Computed values

Formula  System  Method  Remark  I 3d5/2 BE (vs. E_vac of the adsorbate-free surface, one-point calibration to experiment) [eV]
hydroxylated monoclinic HfO2(-111), with 2.3 terminal OH and 2.3 bridging OH per nm²  I atom (bonded to Hf of the surface; accepting an H bond from O) of reacted HfI4 (split into HfI3 (on Hf and O) and I (on Hf)), coverage 0.76 per nm²  HSE06 ΔSCF on r²SCAN+rVV10 geometries  its lab check passed, but had no case like this; other products may be lower  623.38
dried a-SiO2 slab with a free OH coverage of 1.4 nm⁻² and strained Si exposed at the surface  I atom (bonded to Hf; one of 4 alike) of intact adsorbed HfI4, 0.69 nm⁻² coverage  PBEsol ΔSCF on r²SCAN+rVV10 geometries  its lab check passed, but had no case like this; one small patch, and a learned potential made the glass; the surface is metastable, as it has a lower form; at best metastable, as a reacted form is lower  625.17